Computed values

| formula | symmetry | case | functional | remark | result |
|---|---|---|---|---|---|
| trigonal ZrMo2SiC4 | P3m1 | under biaxial strain of +1% in the (10-10) plane | HSE | - | average volume per atom 12.8 Å³ per atom |
| trigonal TaMoSe2Te2 | P3m1 | under biaxial strain of +0.8% in the (0001) plane | r²SCAN | - | DOS within ~0.2 eV of E_F 0.476 states/eV per atom |
| rhombohedral MgCd3SeTe3 | R3m | - | SevenNet-0 (machine-learned potential) | without LO-TO splitting | highest optical phonon frequency at Γ 238 1/cm |
| tetragonal LiAlSe2 | I-42d | - | G0W0+BSE | - | n(589 nm) with excitonic effects 2.334 |
| orthorhombic Cu3TaS2Te2 | Cmm2 | - | HSE12s | - | calculated min. direct gap 2.413 eV |
| trigonal Mg2Pb2SSe3 | P3m1 | - | r²SCAN | - | average volume per atom 31.3 Å³ per atom |
| hexagonal Zr6PtSb2 | P-62m | under biaxial strain of +2.4% in the (11-20) plane | r²SCAN | without LO-TO splitting | highest optical phonon frequency at Γ 217 1/cm |
| trigonal CaTlSbCl6 | P312 | - | GGA-PBEsol | - | average volume per atom 31.7 Å³ per atom |
| rhombohedral Na2CaPbCl6 | R3 | - | vdW-DF3-opt1 | - | average volume per atom 26.6 Å³ per atom |
| trigonal Cu2GaAl2 | P-3m1 | - | GGA-PBEsol | - | DOS within ~0.2 eV of E_F 0.298 states/eV per atom; VRH shear modulus G 35.05 GPa; E_VRH 95.00 GPa; single-crystal elastic constant C11 166.8 GPa; single-crystal elastic constant C12 99.72 GPa; single-crystal elastic constant C13 58.22 GPa |
| monoclinic BiRhI6 | C2 | - | HSE06+D3(BJ) | - | average volume per atom 35.9 Å³ per atom |
| orthorhombic ordered SrSi1.5Ge0.5 | Pmm2 | - | PET-OMat-S (machine-learned potential) | - | ΔH_f -0.35 eV per atom |